First-principles data

| compound | system | theory | remark | s-like net spin within the atom's PAW radius [electrons] | atomic p spin population (PAW sphere) [electrons] | d component of the site-projected spin magnetisation (PAW sphere) [electrons] |
|---|---|---|---|---|---|---|
| InGaZnO4 quenched into the amorphous state at 270 K ps⁻¹ | Zn atom (neighbours O at 1.92, 1.96, 2.00 and 2.33 Å; nearest metal Zn at 2.93 Å; 1.73 Å from the defect) at an O vacancy (charge +1; the missing O was bonded to 1 In and 2 Zn; nearest metals Zn at 1.7 Å, In at 1.9 Å, Zn at 2.3 Å, In at 3.3 Å and Zn at 3.3 Å) | HSE06 on r²SCAN geometries | a learned potential made the glass; it may ionize in a larger cell; this form is never the stable one in HSE06 | 0.013 | 0.015 | 0.011 |